Compound  System  Theory  Shortest P-Cu distance from the solute [Å]  Bader charge on the P solute atom [e]  V_Voronoi of the P solute [Å^3]
P in fcc Cu at the Σ = 11 symmetric tilt boundary, GB plane (113), rotation axis [1-10]  ground-state solute position, one solute per 0.85 nm² of boundary  r²SCAN  2.35  -0.55  11.6